Task: estimate the r²SCAN molecular dynamics result for the recoil ejection of HfF from the surface of fluorinated monoclinic-HfO2(001) slab with 7.6 bridging F atoms/nm² (single trajectory, E_recoil = 14.26 eV, HfF with its bridging ligands kicked collectively along the outward normal, 4 Hf–O + 1 Hf–F + 1 F–Hf bonds to the surface, Hf depth 1.13 Å below the top atom, cell area 1.06 nm², 0 K, leaving fragment = kicked atoms + ligands still attached − any lost) (remark: may be off, as the trajectory didn't conserve energy well).
Answer: backward pull on the departing fragment at 15.18 fs 6.07 eV/Å, backward pull on the departing fragment at 31.57 fs 4.68 eV/Å, backward pull on the departing fragment at 49.51 fs 4.30 eV/Å, backward pull on the departing fragment at 69.26 fs 6.26 eV/Å, backward pull on the departing fragment at 98.45 fs 2.40 eV/Å and backward pull on the departing fragment at 137.65 fs 1.35 eV/Å

Task: estimate the DFT (r2SCAN) result for an O atom (bonded to 1 Ga and 2 Zn; 3.69 Å from the defect) at an O vacancy holding one H (charge +1; as H on metal; the missing O was bonded to 5 Zn; nearest metals Zn at 1.9 Å, Zn at 2.3 Å, Zn at 2.3 Å, Zn at 2.4 Å and Zn at 2.7 Å) in amorphous Ga-Zn mixed oxide with a molar Ga-to-Zn ratio of 1:5 (remark: such values missed their lab check; a learned potential made the glass).
Answer: oxygen-17 quadrupolar coupling C_Q 4.46 MHz and ηQ 0.30

Task: estimate the DFT (PBEsol) result for rock-salt MgO with 2 Al for Mg and 2 N for O in 16 formula units (lowest arrangement found, stress-free, space group Fmmm, pseudocubic axes a ≤ b ≤ c) (remark: not checked against measurements).
Answer: lattice parameter a 4.198 Å, b lattice parameter 4.198 Å, unit cell parameter c 4.199 Å, volume per f.u. 18.50 Å³ and max. cell-angle deviation from 90° 0.2 °

Q: What does PBEsol ΔSCF on r²SCAN+rVV10 geometries give for an O atom (bonded to C, and to Si of the surface; accepting an H bond from O) of intact adsorbed acetylacetone (enol) on bare Si(111), with adatoms and rest atoms (2×2) (coverage 0.65 per nm²) (remark: not checked against measurements; the real surface's full reconstruction is left out; at best metastable, as a reacted form is lower)?
A: The ΔBE(O 1s) relative to gas-phase acacH (O bonded to C) is -0.50 eV.

Task: estimate the rev-vdW-DF2 result for the band of the antisymmetric C-H stretch of CH3 bonded to N (the lower in wavenumber of 2 such; 5 modes per cell) at the reacting site after the step Si-H* + Hf(NEtMe)4 → Si-Hf(NEtMe)3* + HNEtMe on Si0.5Ge0.5(100)-(2×1):H (one H bonded to each dimer atom) (computational cell 1.2 nm² in area) (remark: not checked against measurements; one random arrangement of the alloy; the product may have lower forms).
Answer: infrared intensity I⊥ (per cell, field perpendicular to the surface plane) 26 km/mol

Task: estimate the r²SCAN with a full core hole result for an O atom (neighbours Ga at 1.79 Å (which has 4 O), Zn at 2.02 Å (4 O), In at 2.10 Å (6 O)) in a-InGaZnO4 (low density, 5.53 g/cc) (defect-free, melt-quenched sample 8, broadened by 1 eV, energy scale aligned to the experimental peak of ZnO) (remark: not checked against measurements; a learned potential made the glass).
Answer: maximum cross-section σ_max of the 1st of 3 O K-edge absorption peaks 1.11 Mb, cross section at the 2nd of 3 maxima in the O K-edge NEXAFS 0.78 Mb and O K-edge XANES peak cross-section (peak 3 of 3) 0.38 Mb

Q: What does PBE0-D3(BJ)/SMD//B3LYP-D4 give for the oxidative attack of H2O2 on the Ge–Si bond of the GeH2(SiH3)–SiH3 cluster model of SiGe in water (microsolvated with 1 extra H2O, 1 mol·L⁻¹ etchant, oxidation in several steps) (remark: this method missed its lab check; ωB97M-V's barriers for Ge and SiGe are far above those from measured etch rates)?
A: The Gibbs free energy barrier at 25 °C (largest rise from the reactants or any preceding minimum) is 141.3 kJ mol⁻¹ and the log10 of the pseudo-first-order Eyring rate constant per bond in s⁻¹ at 25 °C and 1 mol/L etchant is -12.0.

Q: What does HISS give for a Ni interstitial in corundum (aluminum oxide) (μ_tot(q = -1) = 1 μB, μ_tot(q = -2) = 0 μB) (remark: one charge is never the lowest (negative U); one vibration describes it poorly; such barriers missed their lab check, and real ones can be far lower)?
A: The classical electron-capture energy barrier from the crossing of the configuration-coordinate curves, initial charge -1 is 0.05 eV and the activation barrier for capture of an electron at charge -1, Marcus model is 0.01 eV.

Task: estimate the hybrid DFT (HSE06) result for a Si dangling bond (backed by three O) with P in place of the Si near the interface of SiO2 on Si0.5Ge0.5(001) strained to Si (depth in a-SiO2 = 3.2 Å, relative to interface 2) (remark: one site in one model).
Answer: net spin polarization N↑ − N↓ in charge state 0 0.00 Bohr magnetons, minimum bond length at the P atom (P–O bond), charge state 0 1.616 Å and Q(P) from IAO analysis, charge state 0 1.31 e

Task: estimate the LAK on r²SCAN geometries result for a Ga atom (bonded to 5 O; 1.99 Å from the defect) at an O vacancy (charge +2; the missing O was bonded to 3 Ga; nearest metals Ga at 1.4 Å, Ga at 2.0 Å, Ga at 2.3 Å, Ga at 2.7 Å and Ga at 3.3 Å) in amorphous Ga2O3 (remark: such values missed their lab check; a learned potential made the glass).
Answer: gallium-71 quadrupolar coupling C_Q -16.4 MHz

Q: What does DFT (r2SCAN) give for the Al–N complex (Al_{Zr}–N_{O}) in m-zirconium dioxide (lowest formation energy configuration for each q) (remark: not checked against measurements)?
A: The lowest eigenvalue of the elastic dipole tensor in charge state +2, with the Fermi level at the VBM (positive for lattice expansion) is -7.3 eV, the middle eigenvalue of the elastic dipole tensor, charge state +2, EF at the valence band maximum (positive for lattice expansion) is 0.0 eV and the P1 in the +2 charge state for EF = Ev (elastic dipole principal values ordered P1 ≥ P2 ≥ P3, positive for dilatation of the crystal) is 2.7 eV.

Task: estimate the DFT (r2SCAN) result for an O atom (bonded to 1 In, 1 Ga and 2 Zn; 3.58 Å from the defect) at interstitial H (charge +1; as a hydroxyl; nearest metals Zn at 2.5 Å, In at 2.5 Å, Ga at 2.7 Å, In at 2.7 Å and In at 2.9 Å) in amorphous oxide with a metal composition of In:Ga:Zn = 2:1:1 (remark: not checked against measurements; a learned potential made the glass; includes a lasting rearrangement of the glass; without the cell's charged background, about 0.2 eV higher per unit of positive charge; with the core hole its sign may differ).
Answer: initial-state O 1s core-level shift (CLS) from the mean O binding energy in the defect-free film 0.37 eV and initial-state O 1s core-level shift (CLS) from the same atom's binding energy in the pristine structure 0.21 eV

Q: What does r²SCAN ΔSCF on r²SCAN+rVV10 geometries give for a surface F atom (bonded to Si of the adsorbate; 1.3 Å above the adsorbate-free surface's top heavy atom) beside reacted SiH2I2 (split into FH2ISi (with F from the slab, with no bond to the surface) and I (on Ti)) on anatase TiO2(101) fluorinated to 5.2 terminal and 5.2 bridging F per nm² (surface concentration Γ = 0.86 nm⁻²) (remark: its lab check passed, but had no case like this; other products may be lower)?
A: The binding energy Eb of the fluorine 1s level with respect to the vacuum level of the surface without adsorbates (calibrated to one measured line) is 692.19 eV.

Task: estimate the DD-PBE0 on HSE06 geometries result for C on As's site next to a vacancy of As in zinc-blende GaAs (F-43m) (charge +1, spin 1/2, about Cs symmetry) (remark: this charge is never the stable one).
Answer: summed spin population Σρ(As) 0.24 electrons, summed spin population Σρ(C) 0.00 electrons and summed spin population Σρ(Ga) 0.75 electrons

Task: estimate the r²SCAN ΔSCF on HSE06 geometries result for a Si atom (bonded to 3 N at 1.75 to 1.85 Å and 2 Si at 2.28 to 2.47 Å; 1.3 Å from the defect's centre; 4.7 Å into the amorphous Si3N4 from the interface at the N face (000-1) of GaN) at an N vacancy (charge -1; 5.3 Å into the amorphous Si3N4 from the interface at the N face (000-1) of GaN) in a stack of Si3N4 on the polar faces of GaN (remark: atoms' shifts narrowly missed their lab check; one small model of the interface; the frozen core made Si's shifts 12% too large in test molecules).
Answer: Si 2p chemical shift relative to the same atom in the absence of the defect -1.69 eV

Task: estimate the RPBE result for Pd_3 cluster on the clean ZrN(100) surface (lowest-energy geometry found, no chemical reaction with the support) (remark: the same calculation in r2SCAN+rVV10 missed its lab check; the flat form isn't level).
Answer: Eb = [n E_adatom/slab − E_cluster/slab − (n − 1) E_slab]/n 0.31 eV, energy to remove one atom from the cluster as an isolated adatom 0.49 eV and cohesive energy per atom of the adsorbed cluster, including its bonding to the surface, vs. free atoms (positive = bound) 2.68 eV

Q: What does rev-vdW-DF2//r²SCAN+rVV10 give for the reaction Sn(C2H5)3* + F* + Zn(C2H5)2(g) → Sn(C2H5)4* + ZnF(C2H5)(g) at a top Sn atom (originally bonded to 5 O and 1 F) on fluorinated rutile SnO2(110) (9.3 F/nm²) (periodic surface cell, 1.29 nm² in area) (remark: not checked against measurements; a state may be metastable; sensitive to the slab's thickness)?
A: The ligand uptake energy (negative = exothermic) is 1.00 eV.

Task: estimate the PBEsol on r²SCAN geometries result for vanadium diffusing by the vacancy mechanism in Hf (hafnium) (P6_3/mmc, #194) (substitutional on the Hf site, paired with V_Hf) (remark: not checked against measurements).
Answer: Em in the (001) plane 0.78 eV, upper limit on the migration energy for diffusion in all three dimensions 0.83 eV, maximum saddle-point energy of the dopant-moving jumps, with the lowest dopant–vacancy pair as zero 0.78 eV and solute–vacancy binding enthalpy at 0 K (positive when the pair is bound) 0.06 eV

Task: estimate the transition-state theory with Eckart tunneling on r²SCAN-D4//ωB97X-D3(BJ) result for Cu(Me-amd) + Cl → Cu(CH3NC(CH3)NCH2) + HCl in the gas phase (Me-amd: N,N'-dimethylacetamidinate) (remark: not checked against measurements; in ωB97M-V at 300 °C it's limited by collisions, so only an upper bound; overstated, as the saddle lies below the reactants; the pair may be trapped as a complex).
Answer: log10 of the high-pressure-limit rate constant (cm³ molecule⁻¹ s⁻¹) at 100 °C -9.4, log10 of the high-pressure-limit rate constant (cm³ molecule⁻¹ s⁻¹) at 200 °C -9.3, log10 of the high-pressure-limit rate constant (cm³ molecule⁻¹ s⁻¹) at 300 °C -9.3 and log10 of the high-pressure-limit rate constant (cm³ molecule⁻¹ s⁻¹) at 400 °C -9.3

Task: estimate the rev-vdW-DF2 result for CCHCH2CHCCHCHC* → CCHCHCHCCHCHC* + H* on Pt(111).
Answer: C-H bond length in the transition state (breaking bond) 1.52 Å, abs(ν_imag) at the TS, rigid slab 1177 1/cm, net Bader charge of the adsorbate at the transition state -0.30 e and zero-point energy correction to the forward activation energy -0.20 eV

Task: estimate the DFT (PBEsol) result for rutile TiO2 with 1 Ti replaced by Bi and 1 by Ta in a supercell of 16 formula units (lowest in energy of the configurations sampled, zero-stress P1 structure, undistorted rutile axes a ≤ b, monodomain at 0 K with strain held fixed) (remark: the same calculation in r2SCAN+rVV10 missed its lab check; the rutile cell can't hold a distortion that may lower it; a very soft mode makes the permittivity uncertain along one axis; functionals disagree on how polar it is; the cell is polar, so this may be a frozen ferroelectric's response; undoped rutile TiO2 comes out much too soft).
Answer: smallest principal component of the static permittivity tensor 129, second-largest principal static dielectric constant 202 and static dielectric constant εs (largest principal component) 630

Task: estimate the B3LYP-D4/C-PCM result for the third transition state in the aqueous oxidation of the Ge-Si bond of Ge(OSiH3)2(SiH3)-SiH3 (a cluster model of SiGe under its native oxide) by H2O2 (3 further explicit waters, etchant at 1 mol/L, multistep oxidation; at this point: Ge-O forms, O-O breaks and 2 H transfers).
Answer: distance between the central Ge and the leaving Si 3.141 Å, magnitude of the imaginary frequency ν‡ 34 1/cm, Ge···O distance for the bond being formed 2.920 Å and forming bond–leaving group bond angle 33 °

Q: What does transition-state theory with Eckart tunneling on ωB97M-V//ωB97X-D3(BJ) give for the gas-phase ligand exchange Rh(CH2CHCH2)3 + Al(N(CH3)2)3 → Rh(CH2CHCH2)2(N(CH3)2) + Al(CH2CHCH2)(N(CH3)2)2 (remark: not checked against measurements; in ωB97M-V at 300 °C it's limited by the products' separation, so only an upper bound)?
A: The log10 of the high-pressure-limit rate constant (cm³ molecule⁻¹ s⁻¹) at 100 °C is -30.0, the log10 of the high-pressure-limit rate constant (cm³ molecule⁻¹ s⁻¹) at 200 °C is -25.3, the log10 of the high-pressure-limit rate constant (cm³ molecule⁻¹ s⁻¹) at 300 °C is -22.3 and the log10 of the high-pressure-limit rate constant (cm³ molecule⁻¹ s⁻¹) at 400 °C is -20.5.

Task: estimate the HISS + one-dimensional multiphonon theory with HSE06 coupling result for In-site Ir in bixbyite indium(III) oxide (Ia-3, #206) (In site with 6 O ligands, mean bond length 2.18 Å, net spin moment 2 μB when the charge is +2 and 1 μB when it is +1) (remark: the host also self-traps holes; from an extrapolated curve; the repulsion is overstated; depends on where the coupling is taken; such values missed their lab check badly, and real capture can be far faster).
Answer: hole capture cross section by direct multiphonon emission at 300 K for the defect in charge state +1 7.4e-22 cm²

Task: estimate the ωB97M-V/SMD//B3LYP-D4 result for the first transition state encountered when aqueous F⁻ breaks the Al-N bond of Al(OH)F(H2O)-NHAl(OH)2(H2O) (a cluster representing AlN) (3 further explicit waters, etchant at 1 mol/L, a path on which the metal first binds the new group; at this point: Al-F forms and H transfer).
Answer: Al-N WBO (bond to leaving group) 0.44, intrinsic atomic orbital (IAO) charge on the Al center 1.53 e, IAO-derived partial atomic charge on the N being displaced -1.06 e and Wiberg bond index of the forming Al–F bond 0.11

Q: What does r²SCAN+rVV10 give for Cu(110) with adsorbed PH3 and no other surface species or termination layer (0.93 intact molecules per nm²)?
A: The E_def(surface) is 0.03 eV, the energy cost of distorting the adsorbate from its free geometry to its adsorbed geometry is 0.06 eV, the interaction energy between the deformed adsorbate and the deformed surface is -1.21 eV, the adsorption energy contribution from nonlocal vdW correlation is -0.23 eV, the adsorption ΔZPE is 0.05 eV and the highest harmonic ν̃ of the adsorbate is 2397 1/cm.

Q: What does DFT (r2SCAN) give for an O atom (bonded to 1 In, 1 Ga and 1 Zn; 2.77 Å from the defect) at an O vacancy holding two H (charge 0; as two H on metals; the missing O was bonded to 1 In and 2 Ga; nearest metals Ga at 2.0 Å, In at 2.1 Å, Ga at 2.5 Å, In at 3.0 Å and Ga at 3.4 Å) in amorphous oxide with a metal composition of In:Ga:Zn = 2:3:1 (remark: such values missed their lab check; a learned potential made the glass)?
A: The oxygen-17 quadrupolar coupling C_Q is 3.21 MHz and the ηQ is 0.62.

Q: What does HSE06 ΔSCF on r²SCAN+rVV10 geometries give for a surface Si atom (bonded to O and 2 C, and to C of the adsorbate; 1.3 Å below the adsorbate-free surface's top heavy atom) beside reacted NiCp2 (turned into C11H13Ni (with CH3 from the slab, on Si)) on α-cristobalite SiO2(101) surface with 2.4 OSi(CH3)3 and 2.4 OH groups per nm² (surface concentration Γ = 0.61 nm⁻²) (remark: its lab check passed, but had no case like this; one of several forms of this termination; other products may be lower)?
A: The binding energy Eb of the silicon 2p3/2 level with respect to the vacuum level of the surface without adsorbates (calibrated to one measured line) is 105.38 eV and the Si 2p3/2 core-level shift with respect to the substrate line is -2.49 eV.

Q: What does hybrid DFT (HSE06) give for H interstitial near the Si(001) interface with SiO2 (1.2 Å into Si from interface 1, 2 Si bonds at q = +1, 1 Si bonds at q = -1) (remark: one site in one model; this method missed its lab check)?
A: The (+1/-1) charge transition level above the Si VBM is 0.71 eV, the E_CBM(Si) − ε(+1/-1) is 0.41 eV, the E(+1/-1) − EV, with EV of amorphous SiO2 is 4.32 eV and the thermodynamic transition level (+1/-1), energy below the conduction band minimum of amorphous SiO2 is 3.16 eV.

Q: What does DFT (r2SCAN) give for an O atom (bonded to 3 Ga; 2.92 Å from the defect) at an O vacancy (charge 0; the missing O was bonded to 1 In and 2 Ga; nearest metals In at 1.4 Å, Ga at 1.5 Å, Ga at 2.5 Å, In at 3.4 Å and Ga at 3.6 Å) in amorphous In-Ga mixed oxide with a molar In-to-Ga ratio of 1:5 (remark: not checked against measurements; a learned potential made the glass; with the core hole its sign may differ)?
A: The initial-state O 1s core-level shift (CLS) from the mean O binding energy in the defect-free film is 0.16 eV and the initial-state O 1s core-level shift (CLS) from the same atom's binding energy in the pristine structure is -0.01 eV.

Q: What does HSE06-D3(BJ)//r²SCAN+rVV10 give for the etch reaction MgO(s) + 2 HCl(g) + DME(g) → MgCl2(DME)(g) + H2O(g) (DME = 1,2-dimethoxyethane) of MgO (bulk) (Fm-3m) (remark: only r2SCAN+rVV10 has a lab check's verdict)?
A: The ΔE_overall per atom removed is -0.16 eV.

Task: estimate the DFT (r2SCAN) result for an O atom (bonded to 2 In and 1 Ga; 2.85 Å from the defect) at an O vacancy with one H 4.0 Å away (charge -1; as H on metal; the missing O was bonded to 4 In; the metals nearest to the vacant site are In at 1.7 Å, In at 1.9 Å, In at 2.0 Å, Zn at 3.7 Å and Ga at 3.8 Å) in amorphous oxide with a metal composition of In:Ga:Zn = 4:1:1 (remark: not checked against measurements; a learned potential made the glass; metals trap two of the electrons, and in HSE06 such forms are almost never as stable as charge +1; without the cell's charged background, about 0.2 eV higher per unit of positive charge; with the core hole its sign may differ).
Answer: initial-state O 1s core-level shift (CLS) from the mean O binding energy in the defect-free film 0.30 eV and initial-state O 1s core-level shift (CLS) from the same atom's binding energy in the pristine structure 0.07 eV